Calculated properties

At the r2SCAN+rVV10 level, MgMnSe2 (P-4m2) shows a computed band-gap energy of 2.88 eV.
According to DFT-LDA, CdZrO₂Se (P4/mmm) has a computed band-gap energy of 0.00 eV.